Simulation summary

| Formula | Symmetry | Theory | Result |
|---|---|---|---|
| cubic Rb2TiF6 | Fm-3m | r2SCAN | Bader partial charge averaged over Rb sites 0.93 e; Bader partial charge averaged over Ti sites 2.52 e; Bader partial charge averaged over F sites -0.73 e |
| Gd3GaN | Pm-3m | r2SCAN | Gd 5d orbital occupancy per atom 1.9; centroid of the occupied Gd 5d PDOS (EF = 0) -2.26 eV; Gd 4f orbital occupancy per atom 7.0; centroid of the occupied Gd 4f PDOS (EF = 0) -5.49 eV; Ga 4s orbital occupancy per atom 1.2; centroid of the occupied Ga 4s PDOS (EF = 0) -6.10 eV |
| Ag3VO4 | C2/c | r2SCAN | bandgap pressure coefficient αP -24.4 meV/GPa; calculated V(dE_g/dV) 1.51 eV; calculated hydrostatic deformation potential of the lowest direct gap (dE/d ln V) 0.58 eV; bulk modulus B 61.9 GPa |
| Sr2Au4GaSi3 | P-4m2 | r2SCAN | Au 5d orbital occupancy per atom 9.6; centroid of the occupied Au 5d PDOS (EF = 0) -5.44 eV; Ga 4s orbital occupancy per atom 1.4; centroid of the occupied Ga 4s PDOS (EF = 0) -6.38 eV; Ga 4p orbital occupancy per atom 2.4; centroid of the occupied Ga 4p PDOS (EF = 0) -3.38 eV |
| TiVGaC | P-6m2 | r2SCAN | reflectivity for light of wavelength 450 nm 48 %; reflectivity for light of wavelength 550 nm 50 %; reflectivity for light of wavelength 633 nm 50 %; reflectivity for light of wavelength 650 nm 50 % |
| C12H12Br4N2O4 | C2/c | r²SCAN + spin-orbit coupling | r2SCAN Eg w/ SOC 3.62 eV |
| TiBr2F | Immm | r²SCAN+U+rVV10 | bandgap pressure coefficient αP -45.9 meV/GPa; calculated V(dE_g/dV) 0.99 eV; calculated hydrostatic deformation potential of the lowest direct gap (dE/d ln V) 0.98 eV; d ln μ/d ln V of the magnetic moment μ 0.08; bulk modulus B 21.6 GPa |
| LaY5Se6 | C2/m | r2SCAN | reflectance trough wavelength 390 nm; reflectance R(λ_dip) 6 % |
| Cs2Pb2UTe6 | C2/m | r²SCAN + spin-orbit coupling | r2SCAN Eg w/ SOC 0.50 eV |
| MnC4H4O4·4H2O | P-1 | r²SCAN+U+rVV10 | Bader volume averaged over Mn sites 10.0 Å3; Bader volume averaged over H sites 3.0 Å3; Bader volume averaged over C sites 6.6 Å3; Bader volume averaged over O sites 16.4 Å3 |
| MnPt2Se6 | C2/m | r²SCAN+rVV10 | calculated minimum direct band gap 0.36 eV; calculated energy gap including spin-orbit interaction 0.19 eV |
| CaTiSb(PO4)3 | R3c | r2SCAN | conduction-band effective mass 21.00 m_e |
| Mg3Zn3Ga8 | Immm | r2SCAN | reflectivity for light of wavelength 450 nm 77 %; reflectivity for light of wavelength 550 nm 76 %; reflectivity for light of wavelength 633 nm 76 %; reflectivity for light of wavelength 650 nm 75 % |
| CuSbTeO6 | P-31c | r²SCAN+U | absolute value of eQV_zz/h at the antimony nucleus 91.2 MHz; highest Sb NQR frequency 27.4 MHz; electric field gradient Vzz at Te 5.50 ×10²¹ V/m²; (Vxx − Vyy)/Vzz at the Te site 0.00; electric field gradient Vzz at O -11.8 ×10²¹ V/m²; (Vxx − Vyy)/Vzz at the O site 0.75 |
| Mo2Pd6Pt | C2/m | r2SCAN | unscreened intraband plasma energy 3.35 eV; unscreened plasma energy (minimum over polarisation directions) 2.82 eV; lowest plasmon frequency 8.80 eV; plasmonic figure of merit −ε′/ε″ at 633 nm 0.10; solar absorptance αs (opaque) 31 %; VLT (10 nm film) 10 % |
| Sc2MgZr | P4mm | r2SCAN | Sc 3d contribution to N(EF) in states per eV per Sc atom 0.49; Zr 4d contribution to N(EF) in states per eV per Zr atom 0.69 |